Y₂OTe₂ (space group No. 187) | MACE-MPA-0 (machine-learned potential) | B0 50 GPa
lithium antimonide (space group No. 225) | SCAN (remark: doubtful: the result may have an error that comes from the set-up or the analysis) | B0 29 GPa
Al₃Ga₃WO₁₂ (space group No. 146) | PET-OMAD-S (machine-learned potential) | B0 213 GPa
beta-CuBr (space group P63mc) | PBE+D3(BJ) | B0 51 GPa; vs lab value: CuBr (zincblende, F-43m): bulk modulus 39 GPa
Al₅P₄As (space group No. 160) | SevenNet-l3i5+D3(BJ) (machine-learned potential) | B0 92 GPa
In4SbAs3 (space group P-43m) | LDA | B0 56 GPa
ZrSnS₄ (space group No. 164), in the unit cell of TiSnS₄ | PBE+D3(BJ) | B0 56 GPa
CsSnClI₂ (space group No. 47) | PBE | B0 16 GPa